Calculated properties

Cs2AgBr (space group P4/mmm) by DFT-r2SCAN -> hole eff. mass (directional harmonic avg.) 0.377 m_e
HgP₂ (space group P6₃/mmc) by DFT (LDA) (remark: doubtful: it relaxed to a cell whose proportions differ from the given one's by over 8%) -> formation energy from the elements 0.04 eV per atom